| formula | space group | case | method | remark | result |
|---|---|---|---|---|---|
| α-quartz SiO2 | P3221, trigonal | Al(Si) defect, total magnetization (μB): 2 for q = +1, 1 for q = 0 | HSE06 + one-dimensional multiphonon theory | the carrier changes its orbital on the way; from an extrapolated curve; such values missed their lab check badly, and real capture can be far faster | direct multiphonon capture cross-section at 300 K (hole capture at charge 0) 1.3e-16 cm²; direct multiphonon capture cross-section at 150 K (hole capture at charge 0) 2.9e-17 cm²; direct multiphonon capture cross-section at 450 K (hole capture at charge 0) 2.9e-16 cm²; direct multiphonon capture coefficient at 300 K (hole capture at charge 0) 7.3e-10 cm³/s; activation energy of the capture cross-section near 300 K (hole capture at charge 0) 0.06 eV |
| aqueous [Fe(NH3)6]³⁺ ion | - | octahedral, one unpaired electron | ωB97M-V/SMD//B3LYP-D4 with no outer waters | - | intrinsic atomic orbital charge on Fe 1.37 e; mean intrinsic atomic orbital charge per ammonia ligand 0.27 e; intrinsic atomic orbital charge on the most positive H 0.352 e; spin population on Fe 1.10 |
| bare TiN(100) | - | reaction RuCp2 → Ru(C5H5)* + C5H5* (dissociative adsorption), 1.16 nm² cell | rev-vdW-DF2//r²SCAN+rVV10 | r2SCAN+rVV10 missed its lab check on barriers; a barrierless path may exist; a higher saddle may lie on the way; its electronic state is in doubt; the saddle covers only a later part of the step | activation barrier (from the adsorbed state) 0.96 eV; overall barrier (largest rise from any state to a later one) 0.96 eV |
| As-doped 2H-MoTe2 (P63/mmc) with 2.08% of Te sites substituted (5.4×10²⁰ cm⁻³) | - | neutral dopants periodically arranged in the layered bulk, cell fixed to the undoped r2SCAN+rVV10 one, spin-orbit interaction omitted | r²SCAN on r²SCAN+rVV10 geometries | the same calculation in HSE06 missed its lab check; the mass is rough, as the band is strongly mixed; the sampled k-points may miss some valleys | optical effective mass of the holes 1.03 m_e; unscreened plasma energy 0.849 eV |